Calculated properties

crystal & space group & case & theory & remark & result \\
\hline
trigonal LaAl2Ge2 & P-3m1 & uniaxial strain ∥ [0001]: +2%, transverse dimensions constant & DFT-PBEsol & - & mean distance to the nearest neighbour 2.672 Å; shortest distance from La to its first shell of neighbours 3.123 Å; longest distance from La to its first shell of neighbours 3.123 Å \\
hexagonal TiMoN2 & P-6m2 & constrained to the HfMoN2 lattice & DFT-PBEsol & - & mean distance to the nearest neighbour 2.194 Å; mean distance from the Ti site to its 6 nearest neighbours 2.220 Å \\
trigonal CdSb2O6 & P-31m & constrained to the PbSb2O6 lattice & DFT-PBEsol & - & mean distance to the nearest neighbour 2.082 Å; mean distance from the Cd site to its 6 nearest neighbours 2.509 Å \\
LiI & Fm-3m & +1.5% biaxial strain in the (001) plane, other dimensions held & DFT-PBEsol & - & mean distance to the nearest neighbour 2.951 Å; shortest distance from I to its first shell of neighbours 2.951 Å; longest distance from I to its first shell of neighbours 2.995 Å \\
trigonal NiGa2 & P-3m1 & constrained to the NiAl2 lattice & DFT-PBEsol & - & mean distance to the nearest neighbour 2.453 Å; mean distance from the Ga site to its 3 nearest neighbours 2.453 Å \\
NiAs-type SnCu & - & uniaxial strain ∥ [0001]: +2%, transverse dimensions constant & DFT-PBEsol & - & mean distance to the nearest neighbour 2.618 Å; shortest distance from Sn to its first shell of neighbours 2.695 Å; longest distance from Sn to its first shell of neighbours 2.695 Å \\
LiPt3 & Pm-3m & on the lattice of LiAu3 & DFT-PBEsol & - & mean distance to the nearest neighbour 2.817 Å; mean distance from the Pt site to its 12 nearest neighbours 2.817 Å \\
rhombohedral ordered In0.5Al0.5N & R3m & biaxially strained by +1.6% in the (0001) plane, cell otherwise fixed & DFT-PBEsol & - & mean distance to the nearest neighbour 1.968 Å; shortest distance from N to its first shell of neighbours 1.872 Å; longest distance from N to its first shell of neighbours 2.190 Å \\
tetragonal ordered In0.5Al0.5P & P-4m2 & constrained to the GaAlP2 lattice & DFT-PBEsol & - & mean distance to the nearest neighbour 2.327 Å; mean distance from the In site to its 4 nearest neighbours 2.436 Å \\
tetragonal YTiSn & P4/nmm & constrained to the YTiGe lattice & DFT-PBEsol & - & mean distance to the nearest neighbour 2.828 Å; mean distance from the Sn site to its 9 nearest neighbours 2.872 Å \\
hexagonal SrCuP & P63/mmc & constrained to the CaCuP lattice & DFT-PBEsol & - & mean distance to the nearest neighbour 2.537 Å; mean distance from the Sr site to its 12 nearest neighbours 3.014 Å \\
cubic BN (boron nitride) & F-43m & biaxially strained by +2% in the (111) plane, cell otherwise fixed & DFT-PBEsol & - & mean distance to the nearest neighbour 1.563 Å; shortest distance from B to its first shell of neighbours 1.563 Å; longest distance from B to its first shell of neighbours 1.589 Å \\
rock-salt magnesium sulfide & Fm-3m & shear strain of +1.5% between the [110] and [001] directions & DFT-PBEsol & - & mean distance to the nearest neighbour 2.591 Å; shortest distance from Mg to its first shell of neighbours 2.591 Å; longest distance from Mg to its first shell of neighbours 2.591 Å \\
graphite (carbon) & P63/mmc & shear strain of +4.5% between the [1-100] and [11-20] directions & rev-vdW-DF2 & - & mean distance to the nearest neighbour 1.403 Å; shortest distance from C to its first shell of neighbours 1.403 Å; longest distance from C to its first shell of neighbours 1.445 Å \\
ScAlN2 & P3m1 & on the lattice of GaAlN2 & DFT-PBEsol & - & mean distance to the nearest neighbour 1.872 Å; mean distance from the Sc site to its 4 nearest neighbours 1.977 Å \\
WGeSi & Fdd2 & on the lattice of TiGeSi & DFT-r2SCAN & - & mean distance to the nearest neighbour 2.565 Å; mean distance from the W site to its 10 nearest neighbours 2.730 Å \\
cubic Cu (copper) & Fm-3m & biaxially strained by -2.4% in the (001) plane, cell otherwise fixed & DFT-PBEsol & - & mean distance to the nearest neighbour 2.460 Å; shortest distance from Cu to its first shell of neighbours 2.460 Å; longest distance from Cu to its first shell of neighbours 2.490 Å \\
wurtzite ZnO & P63mc & -2.4% biaxial strain in the (0001) plane, other dimensions held & DFT-PBEsol & - & mean distance to the nearest neighbour 1.939 Å; shortest distance from O to its first shell of neighbours 1.939 Å; longest distance from O to its first shell of neighbours 1.941 Å \\
tetragonal PbZnSe2 & P-4m2 & constrained to the CdZnSe2 lattice & DFT-PBEsol & - & mean distance to the nearest neighbour 2.451 Å; mean distance from the Pb site to its 4 nearest neighbours 2.766 Å \\
rhombohedral NaNCO & R3m & biaxially strained by +1.5% in the (0001) plane, cell otherwise fixed & DFT-r2SCAN & - & mean distance to the nearest neighbour 1.509 Å; shortest distance from N to its first shell of neighbours 1.187 Å; longest distance from N to its first shell of neighbours 1.187 Å \\
Ta2CoNi & Pmmm & on the lattice of W2CoNi & DFT-PBEsol & - & mean distance to the nearest neighbour 2.616 Å; mean distance from the Ta site to its 12 nearest neighbours 2.627 Å \\
B1 scandium arsenide & - & biaxially strained by +2% in the (001) plane, cell otherwise fixed & DFT-PBEsol & - & mean distance to the nearest neighbour 2.705 Å; shortest distance from As to its first shell of neighbours 2.705 Å; longest distance from As to its first shell of neighbours 2.759 Å \\
cubic LiPbF3 & Pm-3m & constrained to the LiBaF3 lattice & DFT-PBEsol & - & mean distance to the nearest neighbour 2.149 Å; mean distance from the Pb site to its 12 nearest neighbours 2.807 Å \\
CuAu-ordered In0.5Ga0.5Sb & - & constrained to the InAlSb2 lattice & DFT-PBEsol & - & mean distance to the nearest neighbour 2.715 Å; mean distance from the Ga site to its 4 nearest neighbours 2.684 Å \\
tetragonal Ti2Cd & I4/mmm & constrained to the Ti2Pd lattice & DFT-PBEsol & - & mean distance to the nearest neighbour 2.693 Å; mean distance from the Cd site to its 8 nearest neighbours 2.759 Å \\
tetragonal strontium carbide & I4/mmm & uniaxial strain ∥ [110]: +2%, transverse dimensions constant & DFT-r2SCAN & - & mean distance to the nearest neighbour 1.763 Å; shortest distance from Sr to its first shell of neighbours 2.778 Å; longest distance from Sr to its first shell of neighbours 3.026 Å \\
zinc-blende AlAs & F-43m & - & DFT-PBEsol & doubtful & mean distance to the nearest neighbour 2.462 Å \\
trigonal SrMg2N2 & P-3m1 & constrained to the CaMg2N2 lattice & DFT-r2SCAN & - & mean distance to the nearest neighbour 2.217 Å; mean distance from the Sr site to its 6 nearest neighbours 2.645 Å \\
tetragonal TiAg & P4/nmm & constrained to the TiCd lattice & DFT-PBEsol & - & mean distance to the nearest neighbour 2.843 Å; mean distance from the Ag site to its 12 nearest neighbours 3.000 Å \\
Rh2CuAl & P4/mmm & on the lattice of Pt2CuAl & DFT-PBEsol & - & mean distance to the nearest neighbour 2.634 Å; mean distance from the Rh site to its 12 nearest neighbours 2.685 Å \\
Mo & Im-3m & +4.5% shear strain between [001] and [110] & DFT-PBEsol & - & mean distance to the nearest neighbour 2.653 Å; shortest distance from Mo to its first shell of neighbours 2.653 Å; longest distance from Mo to its first shell of neighbours 2.768 Å \\
cubic LaTe (lanthanum monotelluride) & Fm-3m & constrained to the InTe lattice & DFT-PBEsol & - & mean distance to the nearest neighbour 3.079 Å; mean distance from the La site to its 6 nearest neighbours 3.079 Å \\